DFT-r2SCAN run on amorphous InGaZnO4 of low density (4.75 g/cm³), O atom (bonded to 1 In and 2 Ga; 2.89 Å from the defect) at an O vacancy (charge 0; the missing O was bonded to 2 Ga and 1 Zn; nearest metals Zn at 1.3 Å, Ga at 1.6 Å, Ga at 1.7 Å, Ga at 3.5 Å and In at 3.8 Å) (remark: not checked against measurements; a learned potential made the glass; with the core hole its sign may differ) finished: O 1s binding energy shift in the initial-state approximation, relative to the O mean in the pristine film = -0.03 eV, defect-induced initial-state shift in the O 1s binding energy of the same atom = 0.03 eV